Calculated properties

tetragonal ordered Ba0.5Sr0.5O2 (P4/mmm, No. 123) by DFT-r2SCAN → net moment 0.00 μB per atom
Hf3Nb6C8 (P-31m) by DFT-r2SCAN → net moment 0.00 μB per atom
K10NaLa9H2O18 (C2/m) by DFT-r2SCAN → net moment 0.00 μB per atom
orthorhombic ScHf4TaO12 (Cmm2, No. 35) by DFT-HSE06 → net moment 0.00 μB per atom
TiNb2O3 (P4/mmm) by DFT-r2SCAN → net moment 0.00 μB per atom
B2 ZrRu by DFT-r2SCAN → net moment 0.00 μB per atom
monoclinic AgTiTaO5 (C2/m, No. 12) by DFT-r2SCAN → net moment 0.00 μB per atom
Ni3GeSbAs (Cmcm) by DFT-r2SCAN → net moment 0.00 μB per atom
tetragonal ordered Hg0.5Cd0.5F2 (P4/mmm, No. 123) by r2SCAN+rVV10 → net moment 0.00 μB per atom
rhombohedral Bi13Te12Se4Cl8 (R-3m, No. 166) by rev-vdW-DF2 → net moment 0.00 μB per atom
monoclinic HfSnO4 (P2/c, No. 13) by DFT-HSE06 → net moment 0.00 μB per atom
triclinic PtTi16V7O40 (P-1, No. 2) by r2SCAN+U (remark: the magnetic order is undecided) → net moment 0.05 μB per atom
orthorhombic AgZnF7 (Imma, No. 74) by r2SCAN+rVV10 → net moment 0.00 μB per atom
trigonal La2O2Te (P-3m1, No. 164) by DFT-r2SCAN → net moment 0.00 μB per atom
monoclinic NH4Mo5S10·2NH3 (Pm, No. 6) by r2SCAN+rVV10 (remark: the magnetic order is undecided) → net moment 0.01 μB per atom
trigonal Mg2Ga4O2S5Cl2 (P-3m1, No. 164) by r2SCAN+rVV10 → net moment 0.00 μB per atom
trigonal Pd3Ga2Sn4 (P-3m1, No. 164) by DFT-r2SCAN → net moment 0.00 μB per atom
MgCd2Se3 (Imm2) by r2SCAN+rVV10 → net moment 0.00 μB per atom
rhombohedral NiSnO3 (R3c, No. 161) by r2SCAN+U → net moment 0.00 μB per atom
tetragonal Ba7I2F12 (I4/mmm, No. 139) by DFT-r2SCAN → net moment 0.00 μB per atom
trigonal IrPd3Sb4 (P-3m1, No. 164) by DFT-r2SCAN → net moment 0.00 μB per atom
trigonal BaSrZrNbO6 (P-3, No. 147) by DFT-r2SCAN → net moment 0.00 μB per atom
rhombohedral Hf4Ir2Pd2Sn2SbAs (R3m, No. 160) by DFT-r2SCAN → net moment 0.00 μB per atom
tetragonal ZnBeS2 (P4_12_12, No. 92) by DFT-r2SCAN → net moment 0.00 μB per atom